First-principles data

Compound & Symmetry & System & Functional & Height relative to the unrelaxed terrace [angstrom] & Closest I-Ru contact [angstrom] \\
\hline
Ru & P6$_{3}$/mmc, no. 194 & I adatom on the (0001) surface, close-packed A step (square-faceted riser), non-reconstructed (01$\bar{1}$9) vicinal with terraces of mean width 10.5 Å bounded alternately by A and B steps, I midway between steps at an hcp hollow site with 3 terrace Ru neighbors, line density 1 I per 8.1 Å of step & PBEsol & 2.12 & 2.67 \\